cubic Hf4Zr4Ir4CoNi3 (space group No. 215) by HSE12s => calculated band-gap energy 0.00 eV
(100)-oriented monoclinic Ga4AlN3P2 surface (space group No. 5), 3.8 Å thin film by vdW-DF3-opt2 (remark: doubtful: it includes the strain energy of another functional's geometry) => surface energy per unit area 1.58 J m⁻²
CdZn5S2Se4 (space group P3m1) by HSE06 => calculated widest DOS gap near the Fermi level EF 2.330 eV, calculated electronic gap between occupied and empty levels 2.330 eV
(110)-oriented orthorhombic ordered Si0.5Ge0.5 surface (space group No. 69), 12.7 Å layer with hydrogen surface passivation by BEEF-vdW => VBM depth below vacuum 4.76 eV
trigonal intermetallic Ni2In3 (space group No. 164), substitutional Ca impurity at the In site (6-fold site), substituted fraction x = 1/18 by HSE06 => DOS near EF (about ±0.4 eV) 0.265 states/eV per atom
tetragonal MgIn2Se4 (magnesium indium selenide) (space group No. 121), (101) surface, 20.7 Å thin film by LDA => calculated direct band gap 0.828 eV
monoclinic yttrium gallium tin germanide Y2GaSnGe (space group No. 8) by r²SCAN => ρ 6.190 g/cm3, mean nearest-neighbor separation 2.836 angstrom, average distance between Ge and its 9 nearest neighbours 2.977 angstrom, average distance between Sn and its 9 nearest neighbours 3.048 angstrom
PH4I (space group P4/nmm), sheet, 2 layers by TASK => VBM depth below vacuum 6.99 eV